orthorhombic VWSi$_{4}$(010) surface (Cmmm, orthorhombic), 7.8 Å film by PBEsol -> mean distance to the nearest neighbour 2.506 Å, distance between the film's outermost nuclei 6.279 Å, shortest distance between two atoms 2.486 Å
K2PdO2 (Immm) by MACE-MPA-0 (machine-learned potential) -> volume 18.1 Å³/atom
orthorhombic HfWCo (Fmmm, orthorhombic) by PBEsol -> lattice constant a 4.909 Å, lattice constant b 8.517 Å, lattice constant c 8.631 Å, density 15.51 g/cm³, mean distance to the nearest neighbour 2.543 Å, shortest distance between two atoms 2.455 Å
AlSb by PBE0 -> calculated band gap 2.38 eV [measured: band gap = 1.58 eV (sphalerite, 300 K, indirect)]